Calculated properties

DD-RSH-CAM predicts that Mn_{Li} in ferroelectric lithium niobate (#161) has a shortest Mn–O bond length, q = +6 of 1.83 Å, a Mn dopant offset from the lattice site at q = +6 of 0.41 Å, a shortest Mn–O bond length, q = +5 of 1.83 Å, a Mn dopant offset from the lattice site at q = +5 of 0.37 Å, a shortest Mn–O bond length, q = +4 of 1.83 Å and a Mn dopant offset from the lattice site at q = +4 of 0.33 Å.

DFT-HSE06 gives Mnᵢ in orthorhombic hafnium oxide (#29) (remark: this charge state isn't settled) a shortest Mn–O bond length, q = +5 of 1.84 Å, a shortest Mn–O bond length, q = +4 of 1.84 Å, a shortest Mn–O bond length, q = +3 of 1.83 Å, a shortest Mn–O bond length, q = +2 of 1.94 Å, a shortest Mn–O bond length, q = +1 of 1.91 Å and a shortest Mn–O bond length, q = 0 of 1.91 Å.